When BaH$_{4}$Mg(110) surface (Cmcm) (d$_{slab}$ = 7.9 Å) is calculated with r2SCAN+SOC, the valence band maximum below the vacuum level is 3.62 eV.
When a sheet of H2P2ZrO6 (P-3) (1 layer) is calculated with rVV10, the valence band maximum below the vacuum level is 6.88 eV.
We ran hybrid DFT (HSE06) on ordered Ga$_{0.6}$Al$_{0.4}$P$_{0.6}$Sb$_{0.4}$(11$\bar{2}$0) surface (R3m) (d$_{slab}$ = 4.0 Å) and found that its valence band maximum below the vacuum level is 5.84 eV.
We ran DFT (r2SCAN) on the (101) surface of scheelite-type LuVO4 (I41/a) (4.5 Å film) and found that its valence band maximum below the vacuum level is 7.40 eV.